First-principles data

Nb2MoCo [P4/mmm, #123] by r²SCAN -> imaginary part of the interband dielectric function at 0.5 eV 51, imaginary part of the interband dielectric function at 0.75 eV 40, imaginary part of the interband dielectric function at 1 eV 31, imaginary part of the interband dielectric function at 1.25 eV 35, imaginary part of the interband dielectric function at 1.5 eV 37, imaginary part of the interband dielectric function at 2 eV 41
W8Mn [I4/mmm] by r²SCAN -> minimum tungsten–manganese bond distance d_min 2.71 angstrom, minimum W–W interatomic distance 2.71 angstrom
Cs3TlCu2Br8 [P-3m1, #164] by r2SCAN+rVV10 -> m_e* 0.52 m₀
ScPd4Sb [C2/m] by r²SCAN -> minimum palladium–antimony bond distance d_min 2.78 angstrom, minimum scandium–palladium bond distance d_min 2.78 angstrom
Sr3Pd4P4 [Pmmm, #47] by r²SCAN -> E_form -1.04 eV/atom
WPd6Au [P4/mmm] by r²SCAN -> imaginary part of the interband dielectric function at 3 eV 20, imaginary part of the interband dielectric function at 5 eV 6.2
Ti5Co2ZnIn2 [P4/mbm, #127] by r²SCAN -> net magnetic moment μ 0.00 μB per atom
NbFe2Ir [P4/mmm, #123] by r²SCAN -> density of states at the Fermi level with spin-orbit coupling 0.65 per eV per atom, cohesive energy E_c including the spin-orbit interaction 5.66 eV/atom